With r²SCAN, we obtain for a regular silicon-silicon bond near the interface of SiO2 on Si0.5Ge0.5(001) biaxially strained to match silicon (1.6 Å into the Si0.5Ge0.5 from interface 1, total charge 0, reaction: Si-Si + HCl → Si-Cl + H-Si) (remark: one path at one site in one model; not checked against measurements) a reaction energy (final less initial state) of 0.50 eV.

With r²SCAN, we obtain for a regular bond between Ga and O near the interface of amorphous SiO2 on β-phase Ga2O3(-201) (0.0 Å into the β-Ga2O3 from interface 1, total charge 0, reaction: Ga-O + HF → Ga-F + H-O) (remark: one path at one site in one model; may include a change elsewhere in the stack; not checked against measurements) a reaction energy (final less initial state) of 0.12 eV.

Calculations on an As dangling bond (backed by one Al, one Ga and one In) near the interface of Al2O3 on As-terminated In0.5Ga0.5As(001) (1.1 Å into the In0.5Ga0.5As from interface 1, the upper As-terminated (001) face of In0.5Ga0.5As against Al2O3, total charge 0, reaction: As-H + H′2 → As-H′ + HH′) with RPBE (remark: one path at one site in one model; an end point may not be fully relaxed; the path dips below its end; not checked against measurements) yield a reaction energy (final less initial state) of 0.00 eV.

With HSE06, we obtain for a N3≡Ga• dangling bond near the SiO2/Al0.25Ga0.75N polar-face interfaces (0.6 Å into the Al0.25Ga0.75N from interface 1, the metal face, (0001), of Al0.25Ga0.75N against SiO2, total charge 0, reaction: among the atoms of Ga-Cl + H2O, a step that breaks Al-Cl and forms Al-O) (remark: one path at one site in one model; the reactants have a lower arrangement; not checked against measurements) a reaction energy (final less initial state) of -1.52 eV.